First-principles data

crystal  case  functional  remark  result
monoclinic hafnium oxide  N_{O}–Si_{Hf}, +3 charge state, on the oxygen site with 3 hafnium neighbors between 2.04 and 2.14 Å  r2SCAN  such values missed their lab check  initial-state O 1s binding-energy shift from the perfect crystal (one atom 3.4 Å from the defect's centre, the lower in value of 2 sorts there) 0.55 eV; initial-state O 1s binding-energy shift from the perfect crystal (one atom 3.4 Å from the defect's centre, the higher in value of 2 sorts there) 0.69 eV; initial-state O 1s binding-energy shift from the perfect crystal (one atom 3.5 Å from the defect's centre) 1.04 eV; initial-state O 1s binding-energy shift from the perfect crystal (one atom 4.1 Å from the defect's centre) 0.58 eV; initial-state O 1s binding-energy shift from the perfect crystal (one atom 5.4 Å from the defect's centre) 0.86 eV
alpha-quartz silica  B_{Si}–Zr_{Si}, charge state -1  r2SCAN  such values missed their lab check  initial-state O 1s binding-energy shift from the perfect crystal (one atom 0.7 Å from the defect's centre) -2.15 eV; initial-state O 1s binding-energy shift from the perfect crystal (one atom 2.0 Å from the defect's centre) -1.84 eV; initial-state O 1s binding-energy shift from the perfect crystal (one atom 2.5 Å from the defect's centre) -1.95 eV; initial-state O 1s binding-energy shift from the perfect crystal (one atom 2.6 Å from the defect's centre, the lower in value of 2 sorts there) -1.92 eV; initial-state O 1s binding-energy shift from the perfect crystal (one atom 2.6 Å from the defect's centre, the higher in value of 2 sorts there) -1.35 eV; initial-state O 1s binding-energy shift from the perfect crystal (one atom 2.9 Å from the defect's centre) -1.36 eV